Simulation summary

Crystal, Symmetry, System, Method, Remark, Result
YSe, Fm-3m, on the lattice of YS, AM05, without LO-TO splitting, top zone-centre optical mode 268 cm-1
zinc gallate, Fd-3m, lattice parameters set to ZnAl2O4 values, HSE06@PBE, -, calculated lowest direct bandgap 5.279 eV